Simulation summary

an extra In atom in fluorosilicate glass (SiOF) with 7% F, charge +3, Fermi level at mid-gap, mean over cells' lowest sites by DD-PBE0 on r2SCAN geometries (remark: not checked against measurements; the glass is a bond-switching model) -> solution energy (against a free In atom) 3.34 eV
WN (space group Pm-3m), Co on W's site, rich limits set by the pure elements or spontaneous vacancies, ignoring other compounds by optB86b-vdW on r2SCAN geometries (remark: not checked against measurements) -> solution energy (W-rich, Co from bulk Co) 2.14 eV, solution energy (N-rich, Co from bulk Co) 1.05 eV
an extra Sb atom in hydrogenated amorphous silicon nitride (SiN:H) with 20% H, charge 0, mean over cells' lowest sites by HSE06 on r2SCAN geometries (remark: not checked against measurements; the glass is a bond-switching model) -> solution energy (against a free Sb atom) -0.49 eV
orthorhombic TiSi2 (space group Fddd), bromine interstitial, most stable site, Br takes a site of Si and pushes that atom out, Br next to 5 Ti and 10 Si, host Si displaced off the lattice sites, Br taken from Br2 gas by r2SCAN meta-GGA (remark: not checked against measurements) -> solution energy (without zero-point energy) 3.94 eV, solution energy (with zero-point energy) 3.96 eV
cubic Al3Sc (space group Pm-3m), substitutional lanthanum impurity at the scandium site by r2SCAN meta-GGA (remark: not checked against measurements) -> solution energy (against bulk La and bulk Sc) 1.37 eV
tetragonal NbAl3 (space group I4/mmm), fluorine interstitial, most stable site, F next to 2 Al and 1 Nb, F taken from HF with release of H2 by r2SCAN+rVV10 on rescaled r2SCAN geometries (remark: not checked against measurements) -> solution energy (without zero-point energy) 2.05 eV, solution energy (with zero-point energy from r2SCAN) 2.01 eV
hexagonal Ti3SiC2 (space group P63/mmc), substitutional cobalt impurity at the silicon site by r2SCAN meta-GGA (remark: not checked against measurements) -> solution energy (against bulk Co and bulk Si) 1.21 eV
TiC (space group Fm-3m), B trapped at a vacancy of C, B next to 6 Ti, including the vacancy's formation, B taken from B2H6 with release of H2, removed C referred to the pure element by RPBE on rescaled r2SCAN geometries (remark: not checked against measurements) -> solution energy (without zero-point energy) 1.27 eV, solution energy (with zero-point energy from r2SCAN) 0.95 eV
porous low-k organosilicate glass (SiCOH) with two methyl groups per three Si atoms (simulated as Si27C18O45H54), one CO molecule, at one cell's lowest site, centred 2.96 Å from the nearest atom of the undisturbed glass, closest contact O to H 2.93 Å by r2SCAN on r2SCAN+rVV10 geometries (remark: not checked against measurements; the glass is a bond-switching model) -> solution energy (from the free gas, negative if bound) -0.06 eV
hexagonal Ti (space group P63/mmc), substitutional silicon by PBEsol on r2SCAN geometries (remark: not checked against measurements) -> solution energy (against bulk Si) -1.68 eV
cubic RuAl (space group Pm-3m), P bound to the Al vacancy, P next to 8 Ru and 6 Al, including the vacancy's formation, P taken from P2 gas, removed Al referred to the pure element by PBEsol on rescaled r2SCAN geometries (remark: not checked against measurements) -> solution energy (without zero-point energy) -1.62 eV, solution energy (with zero-point energy from r2SCAN) -1.60 eV
extra rhodium atom in fluorosilicate glass (SiOF) with F content of 7%, charge +3, Fermi level at mid-gap, mean over cells' lowest sites by PBEsol on r2SCAN geometries (remark: not checked against measurements; the glass is a bond-switching model) -> solution energy (against bulk Rh) 11.20 eV, solution energy (against a free Rh atom) 4.52 eV
tetragonal TiAl3 (space group I4/mmm), substitutional manganese impurity at the aluminum site, the lowest of the inequivalent sites, rich limits set by the pure elements or spontaneous vacancies, ignoring other compounds by r2SCAN meta-GGA (remark: not checked against measurements) -> solution energy (Ti-rich, Mn from bulk Mn) 0.13 eV, solution energy (Al-rich, Mn from bulk Mn) 0.71 eV
an extra La atom in hydrogenated amorphous silicon carbide (SiC:H) with 42% H, charge +3, Fermi level at mid-gap, mean over cells' lowest sites by HSE06 on r2SCAN geometries (remark: not checked against measurements; the glass is a bond-switching model) -> solution energy (against a free La atom) -0.84 eV
Mo atom dissolved interstitially in amorphous W64B20N16, relaxed from the largest voids, mean over sites by r2SCAN meta-GGA (remark: not checked against measurements; a learned potential made the glass) -> solution energy (against bulk Mo) 0.57 eV
interstitial Mg atom in porous organosilicate glass (SiCOH) with two methyls per three Si atoms, charge 0, mean over cells' lowest sites by r2SCAN+rVV10 on r2SCAN geometries (remark: not checked against measurements; the glass is a bond-switching model) -> solution energy (against bulk Mg) 0.94 eV, solution energy (against a free Mg atom) -0.87 eV